Calculated properties

Crystal & Theory & Remark & Result \\
\hline
junction between β-Al0.25In0.5Ga1.25O3 and β-Ga2O3, coherently strained to (010)-oriented β-Ga2O3 & a dielectric-dependent hybrid+SOC & this method failed a lab check: barrier for holes & barrier height for holes going from the first layer to the second layer 0.153 eV \\
monolayer GaSe in contact with Ru(11-20) & r2SCAN+rVV10 & the sheet didn't stay whole & ideal work of separation (unrelaxed) 1.60 J/m2; interfacial spacing 2.16 Å; contact work function 4.46 eV; ΔE_vac on adding the sheet -0.145 eV \\
P4/mmm MnPt(110) on P63mc ZnS(10-10) [4H polytype] & r2SCAN+rVV10 & this method failed a lab check: work of separation & interfacial work of separation 1.52 J/m2 \\
Fm-3m BaTe(100) deposited on F-43m GaAs(100) & r2SCAN+rVV10 & - & interfacial work of separation 0.505 J/m2; shortest nearest-neighbor distance across the interface 2.71 Å; dipole-induced potential shift at the interface -1.15 eV \\
Pnma PbCl2(001) on Fd-3m Si(111) & r2SCAN+rVV10 with HSE06 band edges & - & barrier height for holes going from the film to the substrate -3.36 eV; barrier height for electrons going from the substrate to the film -0.221 eV \\
HfO2(−111) (baddeleyite structure)/AgMg(110) interface & r2SCAN+rVV10 & this method failed a lab check: a work of adhesion's change between two substrates & interfacial work of separation 0.920 J/m2; work of adhesion (lesser of the work of separation and twice the metal surface energy) 0.915 J/m2; equilibrium wetting angle θeq 99.2 ° \\
I41/amd ZrSiO4(100) on C2/m Gd3BiO3(001) & r2SCAN+rVV10 with HSE06 band edges & 4f levels left out & barrier height for holes going from the film to the substrate -5.81 eV; barrier height for electrons going from the substrate to the film 0.0584 eV \\
Pmn2_1 WTe2(001) deposited on Cmcm InBr(110) & r2SCAN+rVV10 & this method failed a lab check: work of separation & interfacial work of separation 0.284 J/m2 \\